First-principles data

Q: What does DFT-r2SCAN give for O_Cl in RbGeF2Cl (space group P21/m, monoclinic) (1 in 6)?
A: The net magnetic moment of the simulation cell (spin only) is 1 μ_B and the maximum site-projected spin moment is 0.200 μ_B.

Task: estimate the r2SCAN+rVV10 result for P_Se in MnCs2Se2 (space group Ibam, orthorhombic) (1 in 12) (remark: not the ground state).
Answer: net magnetic moment of the simulation cell (spin only) 29 μ_B and maximum site-projected spin moment 4.447 μ_B

Task: estimate the DFT-PBEsol result for a neutral V-on-Fe antisite in wolframite-type FeVO4 (space group P2/c) (24-atom cell) (remark: not the ground state).
Answer: net magnetic moment of the simulation cell (spin only) 13 μ_B and maximum site-projected spin moment 3.533 μ_B

Task: estimate the DFT (LDA) result for In substituting for Zn (next to 4 Se) in HgZn3Se2Te2 (space group P3m1) (1 in 12) (remark: doubtful: the moment doesn't fit the electron count, so bands are partly filled on this k-mesh).
Answer: net magnetic moment of the simulation cell (spin only) 0.607 μ_B and maximum site-projected spin moment 0.230 μ_B

Task: estimate the DFT-PBEsol result for Ga_Nb in NbLaBa2O6 (space group C2/m, monoclinic) (1 in 4).
Answer: net magnetic moment of the simulation cell (spin only) 2 μ_B and maximum site-projected spin moment 0.223 μ_B

Q: What does DFT-PBEsol give for B substituting for N in SiN2 (space group Pa-3) (1 in 16)?
A: The net magnetic moment of the simulation cell (spin only) is 1.904 μ_B.

Task: estimate the DFT-PBEsol result for N_O in Ca4OCl6 (space group P63mc, hexagonal) (1 in 4).
Answer: net magnetic moment of the simulation cell (spin only) 1 μ_B and maximum site-projected spin moment 0.735 μ_B

Q: What does rMS-RPBEl give for a neutral Al-on-P antisite (next to 4 In) in In6AlP2As5 (space group Cm) (42-atom cell) (remark: doubtful: the moment doesn't fit the electron count, so bands are partly filled on this k-mesh)?
A: The net magnetic moment of the simulation cell (spin only) is 1.001 μ_B and the maximum site-projected spin moment is 0.070 μ_B.

Task: estimate the DFT-PBEsol result for Nb substituting for Cu in CuAlTe2 (space group I-42d) (1 in 8) (remark: doubtful: the moment doesn't fit the electron count, so bands are partly filled on this k-mesh).
Answer: net magnetic moment of the simulation cell (spin only) 3.5 μ_B and maximum site-projected spin moment 1.625 μ_B

Q: What does DFT-r2SCAN give for Cr_V in VNbTa6C4 (space group P3m1, trigonal) (1 in 4) (remark: doubtful: the moment doesn't fit the electron count, so bands are partly filled on this k-mesh)?
A: The net magnetic moment of the simulation cell (spin only) is 1.287 μ_B and the maximum site-projected spin moment is 1.828 μ_B.

Task: estimate the optB88-vdW result for Fe_Al in Al2ScN3 (space group I-4m2, tetragonal) (1 in 10).
Answer: net magnetic moment of the simulation cell (spin only) 5 μ_B and maximum site-projected spin moment 3.590 μ_B

Q: What does r2SCAN+D4 give for Na_Sr (9-fold site) in Sr2BN2F (space group Pnma, orthorhombic) (1 in 16) (remark: doubtful: the moment doesn't fit the electron count, so bands are partly filled on this k-mesh)?
A: The net magnetic moment of the simulation cell (spin only) is 0.667 μ_B and the maximum site-projected spin moment is 0.078 μ_B.

Q: What does GAM give for Cd_Zn in Mn3ZnO7 (space group R-3, rhombohedral) (1 in 4) (remark: not the ground state)?
A: The net magnetic moment of the simulation cell (spin only) is 36 μ_B and the maximum site-projected spin moment is 3.077 μ_B.

Task: estimate the DFT-r2SCAN result for Pd substituting for Si in Co2FeSi (space group Fm-3m) (1 in 8).
Answer: net magnetic moment of the simulation cell (spin only) 44.11 μ_B and maximum site-projected spin moment 3.015 μ_B

Task: estimate the r2SCAN+rVV10 result for Ba_Lu (site 2 of 3) in LuYO3 (space group Cm, monoclinic) (1 in 6).
Answer: net magnetic moment of the simulation cell (spin only) 1 μ_B and maximum site-projected spin moment 0.497 μ_B

Task: estimate the DFT-PBEsol result for neutral V_Rb in RbBrCl2 (space group P63/mmc, hexagonal) (32-atom cell).
Answer: net magnetic moment of the simulation cell (spin only) 0.945 μ_B and maximum site-projected spin moment 0.050 μ_B